Na<sub>2</sub>HgO<sub>2</sub> in I4/mmm, tetragonal, (001)-plane biaxial strain: -3% by DFT-PBEsol => elastic constant C33 172.0 GPa, elastic constant C44 13.26 GPa, energy relative to the unstrained cell 8.731 meV/atom, mean in-plane stress, positive in tension -3.186 GPa, Poisson's ratio (Hill average) 0.308, longitudinal speed of sound in a polycrystal 3.865 km/s
B2 MgAu in Pm-3m, cubic, ε_[001] = -2.4%, uniaxial by DFT-PBE => lowest optical phonon at the zone centre (negative if imaginary) 202.2 cm⁻¹
Ti2RuCu in P4mm by DFT-PBEsol (remark: without LO-TO splitting) => highest zone-center phonon frequency 306 cm⁻¹
NaInO2 in P63/mmc by PET-MAD-S 1.6 (machine-learned potential) => volume 15.1 Å³ per atom